First-principles data

PbSb2O6-type calcium metaantimonate [P-31m, no. 162], under biaxial strain of -3% in the (0001) plane
functional: DFT (PBEsol)
lowest optical phonon at the zone centre (negative if imaginary): 130.8 cm⁻¹
mean lattice thermal conductivity at 300 K: 10.76 W/(m K)
lattice thermal conductivity across the c axis at 300 K: 13.06 W/(m K)
lattice thermal conductivity along the c axis at 300 K: 6.153 W/(m K)
mean lattice thermal conductivity at 300 K with a single isotope of each element: 10.86 W/(m K)

LaFeIrSi₂ [I-4m2, no. 119]
functional: HSE06 hybrid DFT
elastic constant C33: 181.0 GPa
elastic constant C44: 106.6 GPa
Poisson's ratio (Hill average): 0.205
longitudinal speed of sound in a polycrystal: 5.590 km/s
transverse speed of sound in a polycrystal: 3.404 km/s
elastic Debye temperature: 436.5 K

CaCoMnGe2 [I-4m2], +1% biaxial strain in the (001) plane
functional: DFT (PBEsol)
remark: without LO-TO splitting
highest zone-center phonon frequency: 300 cm⁻¹

MgIrZn₂ [I4/mmm, no. 139]
functional: r2SCAN meta-GGA
resistivity times mean free path, ρλ (in the basal plane): 11.14 10⁻¹⁶ Ω m²
resistivity times mean free path, ρλ (along c): 10.43 10⁻¹⁶ Ω m²